Calculated properties

DFT-PBEsol run on SnSi5Ge6 (C2), +2% biaxial strain in the (010) plane, other dimensions held (remark: doubtful: the gap is so narrow that the bands may be inverted) finished: harmonic mean of the directional hole effective masses = 0.087 mₑ
optB86b-vdW run on GeBiSb3S7 (P3m1, no. 156) finished: harmonic mean of the directional hole effective masses = 0.405 mₑ
r2SCAN+rVV10 run on W3MoSe8 (P-6m2), +3% uniaxial strain along [11-20], other dimensions held finished: harmonic mean of the directional hole effective masses = 0.839 mₑ
DFT-PBE run on Sc2InGaS6 (Cm, no. 8) finished: harmonic mean of the directional hole effective masses = 0.770 mₑ